DFT results

| crystal | space group | system | functional | elastic stiffness c44 [GPa] | ω_max(Γ) of the simulation cell [cm^-1] | Hill-averaged Poisson ratio | polycrystalline longitudinal elastic wave velocity v_l [km/s] | polycrystalline transverse sound velocity [km/s] | θ_D from elastic constants [K] |
|---|---|---|---|---|---|---|---|---|---|
| tetragonal Sc2HfTl | #123 | - | PET-OMat-S (machine-learned potential) | 57.58 | 195.9 | 0.247 | 3.760 | 2.180 | 252.1 |
| trigonal NaAgCdSeS | #156 | 1 + 1 superlattice | DFT-PBEsol | 9.71 | 196.7 | 0.338 | 3.183 | 1.573 | 187.0 |